Task: estimate the PW91 result for As2GaIn in P3m1, trigonal.
Answer: formation energy from the elements -0.27 eV/atom